DFT results

Bi3RuSc2O9 [P-3m1]; PBEsol; electronic density of states near the Fermi level (within about 0.4 eV): 0.337 states/eV per atom; spin polarization P close to the Fermi level: -41.23 %; largest atomic spin magnetic moment: 0.770 μ_B